{"compound": "LiNbO2", "space_group": "P63/mmc", "system": "Ni substituting for Li, 1 in 8", "method": "HSE", "remark": "doubtful: it includes the strain energy of another functional's geometry", "substitution energy [eV]": 3.7}
{"compound": "PdAu2Sn3", "space_group": "R-3c", "system": "Ag substituting for Pd, 1 in 4", "method": "WC", "remark": "doubtful: it includes the strain energy of another functional's geometry", "substitution energy [eV]": 1.0}
{"compound": "trigonal Sr2RuGa6", "space_group": "P-3, #147", "system": "Hg-on-Ga substitution, 1 out of 18", "method": "PET-OMat-S (machine-learned potential)", "substitution energy [eV]": 0.3}
{"compound": "cubic LaMn7O12", "system": "Sn-on-Mn substitution (4-fold site), 1 out of 14", "method": "GGA-PBEsol", "remark": "doubtful", "substitution energy [eV]": 1.3}
{"compound": "triclinic KSb2Se4", "space_group": "P-1, #2", "system": "S-on-Se substitution (site 1 of 4), 1 out of 16", "method": "PET-OMAD-S (machine-learned potential)", "substitution energy [eV]": -0.1}
{"compound": "monoclinic Co5Ni3Si4", "space_group": "Pm, #6", "system": "As-on-Si substitution (site 4 of 4), 1 out of 8", "method": "r2SCAN+rVV10", "remark": "doubtful: it includes the strain energy of another functional's geometry", "substitution energy [eV]": 1.1}
{"compound": "tetragonal Ti2C", "space_group": "I41/amd, #141", "system": "Sn-on-Ti substitution, 1 out of 16", "method": "rev-vdW-DF2", "remark": "doubtful: it includes the strain energy of another functional's geometry", "substitution energy [eV]": 2.4}
{"compound": "rhombohedral Sr2SbBr", "space_group": "R-3m, #166", "system": "Se-on-Sb substitution, 1 out of 7", "method": "HSE", "remark": "doubtful: it includes the strain energy of another functional's geometry", "substitution energy [eV]": -1.1}